Calculated properties

Compound & Symmetry & Method & Remark & Result \\
\hline
BiZn$_{2}$ScO$_{6}$ & No. 146 & PBEsol & doubtful & static k value 22 \\
Rb3WO3F3 & R3 & optB88-vdW & - & G$_{H}$ 10.57 GPa; polycrystalline Young's modulus (Hill) 29.03 GPa; C$_{11}$ 56.96 GPa; C$_{12}$ 39.63 GPa; C$_{13}$ 28.99 GPa \\